Calculated properties

According to r2SCAN, the AlHo$_{3}$N(1 1 0) surface [Pm-3m, no. 221] has a work function of 2.69 eV. At the r2SCAN level, the Pd$_{4}$SrTe$_{2}$(2 1 0) surface [P4$_{2}$/mnm, no. 136] shows a work function of 3.69 eV. At the r2SCAN level, the Cu$_{4}$LaCa(1 1 2) surface [Immm, no. 71] shows a work function of 2.93 eV. According to r2SCAN, the Ti$_{8}$Al$_{7}$LiN$_{16}$(3 0 1) surface [P-1, no. 2] has a work function of 2.82 eV.